Calculated properties

Co1 Fe2 Sn1 in #216, interstitial hydrogen by r²SCAN → binding energy of a single interstitial H atom -0.59 eV, relaxation volume Ω_rel of an interstitial hydrogen atom 4.1 Å^3
Cu1 Zn3 in #194, interstitial hydrogen by r²SCAN → binding energy of a single interstitial H atom -0.94 eV, relaxation volume Ω_rel of an interstitial hydrogen atom 5.7 Å^3, total magnetic moment of the cell with one extra H atom relative to the pristine cell 0.00 μ_B
Ni7 Zr2 in #12, interstitial hydrogen by r²SCAN → binding energy of a single interstitial H atom 0.33 eV, relaxation volume Ω_rel of an interstitial hydrogen atom 1.8 Å^3, total magnetic moment of the cell with one extra H atom relative to the pristine cell 0.00 μ_B
Ag3 Ga1 Mg2 in #65, interstitial hydrogen by r²SCAN → binding energy of a single interstitial H atom -0.54 eV, relaxation volume Ω_rel of an interstitial hydrogen atom 4.1 Å^3, total magnetic moment of the cell with one extra H atom relative to the pristine cell 0.00 μ_B